Simulation summary

Task: estimate the rev-vdW-DF2 result for a neutral vacant Se site (site 3 of 4) in a sheet of GeSb₂Se₄ (28-atom supercell) (remark: doubtful).
Answer: electron work function 4.9 eV

Task: estimate the DFT-r2SCAN result for Ba₂SrHfTi₂O₉ (Cmmm, No. 65).
Answer: effective mass of electrons 0.75 m₀

Task: estimate the DFT-PBEsol result for substitutional Te on the I site in Ca₃PI₃ (I4₁32, No. 214) (site fraction 1/12).
Answer: ΔE_sub 2.2 eV

Q: What does DFT-PBEsol give for ordered In₀.₅Al₀.₅Sb(11-20) surface (R3m, No. 160) (4.5-Å-thick slab)?
A: The mean distance to the closest neighbouring atom is 2.674 Å, the film thickness measured between the outermost atomic centers is 3.038 Å and the minimum distance between any two atoms is 2.628 Å.

Q: What does PBE+D3(BJ) give for NbSnS4 (P2/m)?
A: The formation energy from the elements is -0.8 eV/atom.

Task: estimate the DFT-PBE result for MnCo₂(0001) surface (P-3m1, No. 164) (11.9-Å-thick slab) (remark: doubtful).
Answer: electron work function 4.8 eV

Q: What does MACE-MPA-0 (machine-learned potential) give for substitutional Cl on the S site in TaWSSe₃ (P3m1, No. 156) (site fraction 1/4) (remark: doubtful: it includes the strain energy of another functional's geometry)?
A: The ΔE_sub is -0.4 eV.

Q: What does DFT-PBE give for PtNiAl₃(11-20) surface (P3m1, No. 156) (8.3-Å-thick slab)?
A: The surface formation energy is 1.5 J/m2.

Task: estimate the DFT (LDA) result for MoVS₂Se₂ (P3m1, No. 156).
Answer: electronic DOS in a window of about ±0.4 eV centered on the Fermi energy 0.332 states/eV per atom, DOS spin polarization near EF -15.21 % and maximum site-projected spin moment 0.803 μB

Q: What does MACE-MPA-0 (machine-learned potential) give for substitutional N on the O site (6-fold site) in BaTiO₃ (Cmm2, No. 35) (doped at 1 in 18, biaxially strained by +2.4% in the (110) plane)?
A: The ΔE_sub is 4.6 eV.

Q: What does DFT-PBE give for Ga₈PN₅As₂ (Imm2, No. 44)?
A: The computed electronic band gap is 0.0 eV.

Q: What does r2SCAN+D3(BJ) give for SnSi2CGe2 (Cm)?
A: The electronic DOS in a window of about ±0.2 eV centered on the Fermi energy is 0.144 states/eV per atom.

Q: What does optB88-vdW give for a neutral vacant Se site (next to 2 Mo and 1 Ta) in TaWMo₂Se₈ (Pmm2, No. 25) (24-atom supercell)?
A: The electronic DOS in a window of about ±0.4 eV centered on the Fermi energy is 0.222 states/eV per atom.

Task: estimate the DFT-PBE result for CoFe(100) surface (Cmmm, No. 65) (8.3-Å-thick slab).
Answer: net magnetization 2.2 μB per atom

Q: What does DFT-PBEsol give for CuPt-ordered InP₀.₅As₀.₅(11-20) surface (R3m, No. 160) (6.3-Å-thick slab)?
A: The ionization energy is 5.1 eV.

Q: What does DFT-r2SCAN give for substitutional Pb on the Na site (site 1 of 2) in Na₂H₆SeSO₁₀ (P1, No. 1) (site fraction 1/4)?
A: The lattice constant a is 5.778 Å, the lattice parameter b is 5.469 Å, the cell length c is 8.006 Å, the ⟨dNN⟩ (dopant site, 6-fold coordination) is 2.600 Å and the relative change in volume per atom is 1.989 %.

Task: estimate the DFT-PBE result for Mg₃AsP (Cmme, No. 67).
Answer: hole effective mass (harmonic mean over directions) 0.482 m₀

Q: What does DFT (LDA) give for ordered Sn₀.₃₇₅Ge₀.₃₇₅Si₀.₂₅ (Fmm2, No. 42)?
A: The electronic DOS in a window of about ±0.4 eV centered on the Fermi energy is 0.034 states/eV per atom and the energy of mixing ΔE_mix (reference states: Ge₃Si and Sn₃Si, both in space group P-4m2) is 29.49 meV/atom.

Task: estimate the DFT-HSE06 result for Mg₆SiSn₂(001) surface (Immm, No. 71) (21.0-Å-thick slab).
Answer: E_vac − E_CBM 3.7 eV

Task: estimate the DFT-PBE result for PbSi₂Ge₃(100) surface (I-4m2, No. 119) (8.2-Å-thick slab).
Answer: electronic DOS in a window of about ±0.2 eV centered on the Fermi energy 0.358 states/eV per atom

Task: estimate the PBE+D3(BJ) result for TiS₂ (P6₃/mmc, No. 194).
Answer: lattice constant a 3.309 Å, cell length c 11.58 Å, volumetric mass density 3.387 g/cm³, mean distance to the closest neighbouring atom 2.428 Å and average spacing between adjacent layers 5.790 Å
As measured, TiS2 (CdI2 type, P-3m1) has a density of 3.242 g/cm³ (single crystal, measured density).

Task: estimate the SevenNet-l3i5 (machine-learned potential) result for neutral H in an interstitial position in body-centered cubic Ag₃PO₄ (32-atom cell, chemical potentials of the pure elements).
Answer: defect formation enthalpy ΔHf 1.0 eV

Task: estimate the HSE06@PBE result for GeSiO4 (P-421m).
Answer: computed electronic band gap 4.8 eV

Task: estimate the DFT-PBE result for ZrNbN₂ (P-6m2, No. 187).
Answer: lattice constant a 3.070 Å, cell length c 5.571 Å, volumetric mass density 7.746 g/cm³, mean distance to the closest neighbouring atom 2.237 Å and minimum distance between any two atoms 2.218 Å